Computed values

Task: estimate the DD-RSH-CAM result for Li on Zn's site in MgZn3Se4 [P-43m] (an ordered alloy).
Answer: minimum Li–Se interatomic distance in charge state +1 2.36 Å, Li dopant offset from the lattice site at q = +1 0.53 Å, minimum Li–Se interatomic distance in charge state -1 2.48 Å and Li dopant offset from the lattice site at q = -1 0.01 Å